Simulation summary

Q: What does r2SCAN give for Ge on Zr's site in Zr in P63/mmc?
A: The μ(Ge) is 0 Bohr magnetons, the V_rel is -12.7 Å3 and the closest Ge-Zr contact is 3.09 Å.